DFT results

Calculations on CoNiAgCu [Pmm2, No. 25] with HSE12s yield a magnetic moment of 0.88 μ_B/atom.
With v2-sregTM, we obtain for CoPd4Zn [P4/mmm, No. 123] a magnetic moment of 0.44 μ_B/atom.
Calculations on MnAg3 [Pm-3m] with revTPSS (remark: not the ground state) yield a magnetic moment of 1.09 μ_B/atom.
With MS0, we obtain for rock-salt USb a magnetic moment of 1.34 μ_B/atom.
Calculations on Cr3PtN [P-4m2, No. 115] with HSE06 yield a magnetic moment of 0.00 μ_B/atom.
Calculations on wolframite-type FeNbO4 ((001)-plane biaxial strain: -2%) with mBJ yield a magnetic moment of 0.83 μ_B/atom.
Calculations on VSe2 [P-3m1, No. 164] (antiferromagnetic order between adjacent (0001) planes) with vdW-DF-C09 (remark: doubtful) yield a magnetic moment of 0.00 μ_B/atom.
Calculations on Gd3Al5O12 [Ia-3d] (on the lattice of Gd3Ga5O12) with mTASK yield a magnetic moment of 1.05 μ_B/atom.
Calculations on Mn3CoFe6Ni6 [I4mm, No. 107] (uniaxially strained by +3% along [001], zero transverse strain) with r²SCAN yield a magnetic moment of 2.11 μ_B/atom.
Calculations on ZrMnPd6 [P4/mmm, No. 123] with PBEsol yield a magnetic moment of 0.52 μ_B/atom.
With PBEsol+SOC, we obtain for SrCuO2 [Cmcm] (-2% uniaxial strain along [010]) a magnetic moment of 0.05 μ_B/atom.
Calculations on CoCrRhSe4 [Cm] (spins up-up-down) with LDA (VWN) yield a magnetic moment of 0.11 μ_B/atom.
With r²SCANh, we obtain for LiY2RuO6 [C2/m, No. 12] (at a pressure of 20 GPa) a magnetic moment of 0.30 μ_B/atom.
With PBEsol, we obtain for VMnCo4Ga2 [R-3m, No. 166] ((0001)-plane biaxial strain: +3%) a magnetic moment of 0.76 μ_B/atom.
Calculations on ordered MnClBr0.5I0.5 [Cm, No. 8] (ferromagnetic alignment) with PBEsol yield a magnetic moment of 1.67 μ_B/atom.
Calculations on Rb2CoF6 [Fm-3m] with HSE06 yield a magnetic moment of 0.11 μ_B/atom.
Calculations on LiCaFe2F7 [Imma] with r²SCAN yield a magnetic moment of 0.00 μ_B/atom.
With EV93, we obtain for Ti3VCo4 [P4/mmm, No. 123] a magnetic moment of 0.57 μ_B/atom.
With r²SCAN, we obtain for Pu3Sn [P4mm, No. 99] a magnetic moment of 0.00 μ_B/atom.
Calculations on CrZn12 [Im-3] (on the lattice of CrAl12) with r²SCAN yield a magnetic moment of 0.28 μ_B/atom.
Calculations on Sb4MnSe8 [R-3m, No. 166] with HSE06 yield a magnetic moment of 0.32 μ_B/atom.
With HSE06, we obtain for CoRh [P4/nmm] a magnetic moment of 1.57 μ_B/atom.
Calculations on VO2(R) (uniaxial [110] strain of +0.75%) with HSE06 yield a magnetic moment of 0.33 μ_B/atom.
With LDA, we obtain for Mn2Ti2CSi2 [I4/mmm, No. 139] (in the unit cell of Mn2Zr2CSi2) a magnetic moment of 0.31 μ_B/atom.
With HSE06, we obtain for Ni2AuZn [P4/mmm, No. 123] (at a pressure of 2.5 GPa) (remark: doubtful: the cell isn't fully relaxed) a magnetic moment of 0.21 μ_B/atom.
Calculations on Cs2KCoF6 [Fm-3m, No. 225] with LDA+U yield a magnetic moment of 0.40 μ_B/atom.
With r²SCAN+D3(BJ), we obtain for Nb2VSe4Te2 [P3m1, No. 156] a magnetic moment of 0.11 μ_B/atom.
Calculations on Sr2CoN2O8 [C2/m] (at 2 GPa) with LDA+U yield a magnetic moment of 0.23 μ_B/atom.
With r²SCAN, we obtain for Pd6NiBi [P4/mmm, No. 123] (remark: doubtful: the run may have ended in a false, metastable or unconverged electronic or spin state) a magnetic moment of 0.25 μ_B/atom.
With HSE06, we obtain for Li3CuCl6 [R3, No. 146] a magnetic moment of 0.20 μ_B/atom.
With PBEsol, we obtain for Ti3IrCo2 [P-3m1] (+3% uniaxial strain along [1-100]) a magnetic moment of 0.35 μ_B/atom.
Calculations on ZrMnO4 [P2_1/c, No. 14] with AK13 yield a magnetic moment of 0.00 μ_B/atom.